First-principles data

Within LAK ΔSCF on r2SCAN geometries, a Zn atom (neighbours O at 1.92, 1.98, 2.08 and 2.11 Å; nearest metal Zn at 2.87 Å) in amorphous mixed oxide of indium, gallium and zinc in the atomic proportions 2:3:1 (defect-free, melt-quenched sample 8) (remark: not checked against measurements; a learned potential made the glass) is found to have a ΔBE(Zn 2p) relative to the Zn mean in the defect-free film of 0.16 eV.
Within transition-state theory on rev-vdW-DF2//r2SCAN+rVV10, the reaction O-Ni(C5H5)* + H2O → O-Ni(OH)* + CpH (co-reactant's ligand exchange; following O-H* + NiCp2 → O-Ni(C5H5)* + CpH; the grafted Ni is bonded to one O of the surface) on OH-terminated α-cristobalite SiO₂(101), 4.9 single SiOH/nm² (lateral cell area of 1.63 nm²) (remark: r2SCAN+rVV10 missed its lab check on barriers; a higher saddle may lie on the way; the products lie above the transition state) is found to have a base-10 logarithm of the rate constant (s⁻¹) at 300 °C, with the adsorbed state as the initial state of 1.0 and a base-10 logarithm of the rate constant (s⁻¹) at 400 °C, with the adsorbed state as the initial state of 2.8.
Within ωB97X-D3(BJ), the gas-phase conversion of the N,N'-dimethylacetamidinate complex Rh(Me-amd)(CO) to RhH(Me-amd)I(CO) by oxidative addition of HI (Me-amd: N,N'-dimethylacetamidinate) is found to have a ΔSr(T = 298 K, P = 1 bar) of -150.9 J/(mol K) and a ΔZPE_rxn of 10.1 kJ/mol.
A C atom (in a molecule with no bond to the surface; bonded to 3 H and Hf; one of 2 alike) of intact adsorbed HfCp2Me2 on OH-terminated amorphous Al₂O₃ (7.2 OH nm⁻²) (surface concentration Γ = 0.90 nm⁻²) was studied in r2SCAN on r2SCAN+rVV10 geometries (remark: one small patch, and a learned potential made the glass; the surface is metastable, as it has a lower form), where its ground-state q_Bader(C) equals -0.47 e, its C Bader charge (core-hole state, incl. hole charge) equals -1.21 e, its increase in the adsorbate's Bader electron population with the core hole (an overestimate of the charge transfer) equals 0.05 and its difference between the highest and lowest initial-state C 1s shifts of like atoms equals 0.32 eV.
Within HSE06, the Ta interstitial (Taᵢ) in ordered Mg₀.₇₅Cd₀.₂₅Te [P4̄3m, cubic] (chemically ordered alloy) (remark: a lower state may be missing; a charge may not be stable; this method missed its lab check) is found to have a q_max (stable charge states) of 3 e.
Within r2SCAN on r2SCAN+rVV10 geometries, the adsorbed product of the step Ta(NMe2)5 → Ta(NMe2)4* + NMe2* on bare Cu(111) surface (surface concentration Γ = 1.14 nm⁻²) (remark: the product may have lower forms) is found to have a Φ (with adsorbate) of 2.43 eV.
Within RPBE//rev-vdW-DF2, the reaction Ti(N(CH3)2)2Cl2(g) + 6 SiHCl3(g) → TiSi2(s) + 3 SiCl4(g) + 2 CH3NCH2(g) + SiCl2(g) + H2(g) + 6 HCl(g) (remark: this method missed its lab check, putting depositions too far uphill) is found to have a reaction energy (electronic) of 8.54 eV, a Gibbs reaction energy at 200 °C, all gases at 1 bar each of 4.45 eV, a Gibbs reaction energy at 300 °C, all gases at 1 bar each of 3.70 eV and a Gibbs reaction energy at 400 °C, all gases at 1 bar each of 2.95 eV.
Within r2SCAN ΔSCF on r2SCAN+rVV10 geometries, a W atom (in F6W; bonded to 6 F, and to O of the surface) of reacted WF6 (split into F5W (on O and Zn) and F (on Zn)) on fluorinated hexagonal (wurtzite) ZnO(101̄0) with a surface F density of 11.9 nm⁻² (surface concentration Γ = 0.75 nm⁻²) (remark: not checked against measurements; the surface is metastable, as it has a lower form; other products may be lower; less sure for a transition metal in a compound) is found to have an initial-state part of BE(W 4f7/2) − BE(4f7/2 of W bonded to 6 F in WF₆ gas) of -0.14 eV.